Computed values

compound & space group & theory & band center of the strongest IR absorption [cm-1] & maximum IR mode intensity [km/mol] & total integrated IR intensity [km/mol] & maximum polar-mode LO frequency ωLO [cm-1] \\
\hline
BaNiO7P2 & P-1, No. 2 & r²SCAN+U and HSE06 & 1066 & 1312 & 6879 & 1259 \\
Mg2MoO6Zn & R3, No. 146 & r2SCAN & 712 & 2053 & 8366 & 844 \\
BaF4Sn & P4/nmm, No. 129 & r²SCAN+rVV10 and r²SCAN & 144 & 595 & 2071 & 460 \\
Ba3Ga10GeO20 & C2/m, No. 12 & r2SCAN & 443 & 3117 & 20561 & 850 \\
Mg3N2 & Ia-3, No. 206 & r2SCAN & 484 & 1935 & 3889 & 677 \\
GeIn2S4 & Pnma, No. 62 & r2SCAN & 177 & 710 & 3293 & 342 \\
LaCrO4 & P21/c & r²SCAN+U and HSE06 & 710 & 1255 & 5726 & 940 \\
Sr3GdRhO6 & R-3c & r²SCAN and HSE06 & 473 & 1591 & 6595 & 595 \\
Cl2NiO6Se2Sr2 & P21/c, No. 14 & r²SCAN+U and HSE06 & 680 & 1275 & 5283 & 854 \\
As2MnO8Sr & C2/m, No. 12 & r²SCAN+U and HSE06 & 713 & 2552 & 9730 & 937 \\
Ag2HgS3SiTe & Cm, No. 8 & r²SCAN+rVV10 and r²SCAN & 476 & 807 & 2642 & 532 \\
Ni3VO4(AsO4) & C2/m & r²SCAN+U and HSE06 & 787 & 1606 & 8886 & 924 \\
MgMn5O7F & R3m & r²SCAN+U and HSE06 & 501 & 2366 & 8455 & 663 \\
fergusonite LuO4Ta & C2/c, No. 15 & r2SCAN & 547 & 1263 & 5756 & 832 \\
F6MgMo & R-3, No. 148 & r²SCAN+U and HSE06 & 541 & 1207 & 2805 & 692 \\
Ba2S6U & P42/nmc, No. 137 & r²SCAN+rVV10 and HSE06 & 274 & 1167 & 3388 & 507 \\
SrMn(SeO3)2 & P21/c & r²SCAN+U and HSE06 & 720 & 914 & 4496 & 831 \\
n = 2 Ruddlesden–Popper Ba3Hf2S7 & - & r²SCAN+rVV10 and r²SCAN & 356 & 3120 & 9860 & 421 \\
GaInLa2O6 & P21/c, No. 14 & r2SCAN & 340 & 1344 & 8583 & 621 \\
CoNa2Se2 & Ibam, No. 72 & r²SCAN and HSE06 & 210 & 199 & 767 & 253 \\
cubic perovskite HfO3Sr & - & r2SCAN & 589 & 2508 & 5754 & 758 \\
CaCr2O8Sr & I-4m2, No. 119 & r2SCAN & 901 & 3383 & 7031 & 1022 \\
FO2Ta & Imma, No. 74 & r2SCAN & 547 & 2170 & 8124 & 1081 \\
pyrophanite (MnO3Ti) & R-3, No. 148 & PBEsol+U & 503 & 1709 & 6104 & 730 \\
Mg2O5W & Cmcm, No. 63 & r2SCAN & 470 & 2114 & 8842 & 916 \\
Ba2O6SrU & R-3, No. 148 & r2SCAN & 511 & 3332 & 7725 & 644 \\
HfO8Zr3 & I-42m, No. 121 & r2SCAN & 446 & 7372 & 14592 & 740 \\
GaScTe3 & Pnma, No. 62 & r²SCAN+rVV10 and r²SCAN & 181 & 588 & 1374 & 266 \\
ISbTe & C2/m, No. 12 & r²SCAN+rVV10 and r²SCAN & 46 & 336 & 684 & 179 \\
CuLa2O6Ru & C2/m, No. 12 & PBEsol+U & 363 & 1626 & 9445 & 662 \\
Al2Ga4O9 & P-3c1, No. 165 & r2SCAN & 523 & 4214 & 11399 & 780 \\
YNbRh2Bi2 & Pmn21 & r2SCAN & 195 & 347 & 1792 & 248 \\